DFT results

VTi3Ge4Si4 (Imm2) by revTPSS => formation energy per atom -0.44 eV atom⁻¹
Co7Sc4Ge6 (Im-3m) by GGA-PBE => formation energy per atom -0.61 eV atom⁻¹
GaAlN2 (P4/mmm) by PET-MAD-S 1.6 (machine-learned potential) => formation energy per atom -0.82 eV atom⁻¹
Co2Ca2SrO6 (I4/mmm) by PBE+U => formation energy per atom -2.35 eV atom⁻¹
TaWS4, 2D slab by GGA-PBEsol (remark: doubtful: it includes the strain energy of another functional's geometry) => formation energy per atom -0.99 eV atom⁻¹
HfAl2BaO6 (I-42m) by SevenNet-0 (machine-learned potential) => formation energy per atom -2.94 eV atom⁻¹
Hf2LaKO6 (Amm2) by SevenNet-l3i5 (machine-learned potential) => formation energy per atom -3.30 eV atom⁻¹
Ga5PAs4 (Cm) by MACE-MPA-0 (machine-learned potential) => formation energy per atom -0.37 eV atom⁻¹